First-principles data

rhombohedral Co3FeMg2 [No. 166], Ni_Co, 1 in every 12 substituted by DFT (PBEsol) → substitution energy -0.24 eV
orthorhombic ordered Hf0.5Ti0.5Se2 (1 1 0) surface [No. 74], 10.3 Å slab by HSE06 hybrid DFT → calculated band gap 0.98 eV
MgScIr2Ga2, (11-20) film, about 9 Å thick, with In for the outermost Ga by r2SCAN meta-GGA (remark: doubtful) → N(E) within ~0.2 eV of EF 0.340 states/eV per atom
AgCu2Ga2 [P4/mbm], Pt substituting for Cu, 1 in 12 by r2SCAN meta-GGA → N(E) within ~0.4 eV of EF 0.204 states/eV per atom